{"formula": "Na2Li2TiSe4", "sg": "I-42m", "xc": "r2SCAN+rVV10", "energy above hull [meV/atom]": 45, "cohesive energy [eV/atom]": 3.69, "density [g/cm³]": 2.88}
{"formula": "Ba2SrSnSe4", "sg": "P2/m", "xc": "HSE", "calculated least direct gap [eV]": 2.45, "calculated band gap with spin-orbit coupling [eV]": 2.33, "calculated least direct gap with spin-orbit coupling [eV]": 2.40}
{"formula": "FrRbAs3", "sg": "Fmmm", "xc": "r2SCAN+rVV10", "energy above hull [meV/atom]": 1, "density [g/cm³]": 4.69, "formation energy with spin-orbit coupling [eV/atom]": -0.539}
{"formula": "Na2LiPSe4", "sg": "I-4", "xc": "r2SCAN+rVV10", "energy above hull [meV/atom]": 21, "cohesive energy [eV/atom]": 3.16, "density [g/cm³]": 3.42}
{"formula": "MgFe2B6", "sg": "Immm", "xc": "r²SCAN", "electrons per atom (filled shells, Fe 3d)": 6.8, "band centre from the Fermi level (filled shells, Fe 3d) [eV]": -3.04, "electrons per atom (filled shells, B 2p)": 2.7, "band centre from the Fermi level (filled shells, B 2p) [eV]": -5.48}
{"formula": "KSrPuCl6", "sg": "P-31c", "xc": "r2SCAN+rVV10 shifted to the HSE06 gap", "onset of direct absorption at 1 per μm [eV]": 6.01, "calculated onset above band gap [eV]": 2.31, "onset of direct absorption at 10 per μm [eV]": 6.27, "direct absorption at 589 nm [per μm]": 0.00, "efficiency of an ideal solar cell 0.5 μm thick by direct absorption [%]": 0.0}
{"formula": "Ru9Al3B8", "sg": "P-62m", "xc": "r²SCAN", "electrons per atom (filled shells, Ru 4d)": 7.2, "band centre from the Fermi level (filled shells, Ru 4d) [eV]": -3.38, "electrons per atom (filled shells, Al 3p)": 1.9, "band centre from the Fermi level (filled shells, Al 3p) [eV]": -4.68, "electrons per atom (filled shells, B 2p)": 2.4, "band centre from the Fermi level (filled shells, B 2p) [eV]": -5.70}
{"formula": "GdNiSi2", "sg": "Cmcm", "xc": "r²SCAN", "formation energy [eV per atom]": -0.8}
{"formula": "Hf3Ta3N", "sg": "Fd-3m", "xc": "r²SCAN", "formation energy [eV per atom]": -0.5}
{"formula": "Na3CeCr2Se6", "sg": "C2/m", "xc": "r²SCAN", "nearest neighbours (Cr–Se) [Å]": 2.61, "nearest neighbours (Na–Se) [Å]": 2.84, "nearest neighbours (Ce–Se) [Å]": 2.92}
{"formula": "Ni2Fe3V(PO4)6", "sg": "R3", "xc": "r2SCAN+U", "mean Bader basin volume (Ni) [Å³]": 10.2, "mean Bader basin volume (Fe) [Å³]": 7.4, "mean Bader basin volume (V) [Å³]": 6.3, "mean Bader basin volume (P) [Å³]": 2.8, "mean Bader basin volume (O) [Å³]": 14.8}
{"formula": "hexagonal CsMnF3", "sg": "P63/mmc", "xc": "r2SCAN+U", "shear modulus [GPa]": 25.9, "Young's modulus [GPa]": 67.3, "Poisson ratio": 0.30, "density [g/cm³]": 4.79, "hydrostatic bulk modulus [GPa]": 55.8, "universal anisotropy index": 0.02}
{"formula": "Tb6Ni2Sn", "sg": "Immm", "xc": "r²SCAN", "shear modulus [GPa]": 23.0, "Young's modulus [GPa]": 61.0, "Poisson ratio": 0.33, "density [g/cm³]": 8.58, "hydrostatic bulk modulus [GPa]": 58.3, "universal anisotropy index": 0.05}
{"formula": "CaIn6Bi2", "sg": "C2/m", "xc": "r2SCAN+rVV10", "states at the Fermi level per eV per atom of its element (Ca 3d)": 0.29, "states at the Fermi level per eV per atom of its element (In 5s)": 0.095, "states at the Fermi level per eV per atom of its element (In 5p)": 0.26, "states at the Fermi level per eV per atom of its element (Bi 6s)": 0.035, "states at the Fermi level per eV per atom of its element (Bi 6p)": 0.38}
{"formula": "MgNbFeIr", "sg": "F-43m", "xc": "r²SCAN", "formation energy [eV per atom]": -0.2}
{"formula": "Sc4Pd3", "sg": "R-3m", "xc": "r²SCAN", "unscreened plasma energy of free electrons [eV]": 3.68, "least unscreened plasma energy over polarisations [eV]": 3.53, "lowest plasmon [eV]": 11.19, "plasmonic quality −ε1/ε2 at 633 nm": 0.41, "sunlight absorbed by an opaque piece [%]": 44, "daylight through a 10 nm film [%]": 46}
{"formula": "Co2Pd", "sg": "Pnma", "xc": "r²SCAN", "mean Bader basin volume (Co) [Å³]": 10.9, "mean Bader basin volume (Pd) [Å³]": 15.2}
{"formula": "KCrH2F6", "sg": "C2/c", "xc": "r2SCAN+U", "electron mass (along c) [m_e]": 13}
{"formula": "CsCe2Cl6", "sg": "P-31m", "xc": "r2SCAN+U", "energy above hull [meV/atom]": 47, "density [g/cm³]": 2.86}
{"formula": "Rh2O3(II)-type aluminum oxide", "xc": "r²SCAN", "bulk modulus [GPa]": 256, "measured": "Al2O3 (phase not stated): bulk modulus 250 GPa"}
{"formula": "La4SnAsS2", "sg": "P2/m", "xc": "r2SCAN+rVV10", "absorption of a small sphere in water (400 to 700 nm) [μm²/μm³]": 15, "absorption of a small sphere in water (700 to 1350 nm) [μm²/μm³]": 8.9}
{"formula": "Fe4Te3S", "sg": "P4mm", "xc": "HSE", "calculated band gap [eV]": 1.0}
{"formula": "YSnSi", "sg": "Cmcm", "xc": "r²SCAN", "volume [Å³ per atom]": 23}
{"formula": "Ba2Sn2S5", "sg": "C2/m", "xc": "r2SCAN+rVV10", "colour CIELAB (L*)": 69, "colour CIELAB (a*)": 0.00, "colour CIELAB (b*)": 25, "colour CIELAB (C*)": 25}